* beta-N4Si3 (P63/m), Ti interstitial defect, charge +1, spin 3/2, about S6 symmetry, nucleus: Si with 4 N at 1.73 to 1.74 Å, 5.75 Å from the atom with the most spin, mean of 6 alike: HSE (remark: the isotropic part lacks core polarization) isotropic ²⁹Si hyperfine coupling a -0.34 MHz, axial ²⁹Si hyperfine coupling b (A∥ = a + 2b) -0.10 MHz
* hafnon (HfO4Si), Si-on-Hf antisite defect, charge +2, spin 1, about C1 symmetry, nucleus: Si with 4 O at 1.57 to 1.67 Å, 3.29 Å from the atom with the most spin: r²SCAN on HSE06 geometries (remark: a lower, rearranged state exists; the isotropic part lacks core polarization) isotropic ²⁹Si hyperfine coupling a 15.0 MHz, axial ²⁹Si hyperfine coupling b (A∥ = a + 2b) 0.30 MHz
* diamond cubic Si (Fd-3m), B on Si's site next to a vacancy of Si, charge 0, spin 1/2, about Cs symmetry, nucleus: Si with 4 Si at 2.35 to 2.36 Å, 3.81 Å from the atom with the most spin, mean of 2 alike: PBEsol on HSE06 geometries (remark: the isotropic part lacks core polarization) isotropic ²⁹Si hyperfine coupling a -23.5 MHz, axial ²⁹Si hyperfine coupling b (A∥ = a + 2b) -3.76 MHz
* Si2N2O (Cmc21), C on N's site next to a vacancy of N, charge -1, spin 1/2, about C1 symmetry, nucleus: Si with 1 O at 1.64 Å and 2 N at 1.72 to 1.75 Å, with the most spin: DD-PBE0 on HSE06 geometries (remark: the isotropic part lacks core polarization) isotropic ²⁹Si hyperfine coupling a -815 MHz, axial ²⁹Si hyperfine coupling b (A∥ = a + 2b) -47.7 MHz
* alpha-quartz SiO2 (P3221), interstitial Au, charge +2, spin 1/2, about C2 symmetry, nucleus: Si with 4 O at 1.57 to 1.70 Å, 2.91 Å from the atom with the most spin, mean of 2 alike: HSE (remark: the isotropic part lacks core polarization) isotropic ²⁹Si hyperfine coupling a 4.01 MHz, axial ²⁹Si hyperfine coupling b (A∥ = a + 2b) 0.39 MHz
* 4H-SiC (P63mc), W on Si's site, 4H polytype, charge 0, spin 1, on the quasi-cubic site of Si, about C3v symmetry, nucleus: Si with 4 C at 1.87 to 1.89 Å, 3.2 Å from the atom with the most spin, mean of 3 alike: DD-PBE0 on HSE06 geometries (remark: the isotropic part lacks core polarization) isotropic ²⁹Si hyperfine coupling a -30.8 MHz, axial ²⁹Si hyperfine coupling b (A∥ = a + 2b) -1.57 MHz
* zinc-blende GeSi, B-on-Ge substitution adjacent to a H interstitial defect, an ordered alloy, charge -1, spin 1/2, about C3v symmetry, nucleus: Si with 4 Ge at 2.40 to 2.41 Å, 6.79 Å from the atom with the most spin, mean of 3 alike: PBEsol on HSE06 geometries (remark: this charge is never the stable one; probably depends on the cell's size; rough, as it's sensitive to the k-mesh; the isotropic part lacks core polarization) isotropic ²⁹Si hyperfine coupling a -10.5 MHz, axial ²⁹Si hyperfine coupling b (A∥ = a + 2b) -0.05 MHz
* bixbyite In2O3 (Ia-3), N-on-O substitution adjacent to a Si-on-In substitution, charge +1, spin 1/2, on the In site with 6 O at a mean 2.19 Å, about C1 symmetry, nucleus: Si with 4 O at 1.68 to 1.69 Å, part of the defect, 2.82 Å from the atom with the most spin: HSE (remark: this charge is never the stable one; the isotropic part lacks core polarization) isotropic ²⁹Si hyperfine coupling a 7.02 MHz, axial ²⁹Si hyperfine coupling b (A∥ = a + 2b) -0.32 MHz